Simulation summary

Formula & System & Theory & Remark & Transition level above valence band of GaN (+2/0) [eV] \\
\hline
F_N defect near the interface of SiO$_{2}$ with the polar faces of GaN & 3.2 Å into the GaN from interface 1, the Ga face, (0001), of GaN against SiO2 & HSE06 & one site in one model; this method missed its lab check & 2.52 \\
O interstitial near the HfO$_{2}$/GaN(0001) interface & 5.4 Å into the GaN from interface 2, the N face, (000-1), of GaN against HfO2, bonded to 4 Ga at charge +2, bonded to 2 Ga + 1 N at charge 0 & r2SCAN & one site in one model; includes a wider rearrangement of the stack; the defect moves or rebonds away from this site; the same calculation in HSE06 missed its lab check & 0.91 \\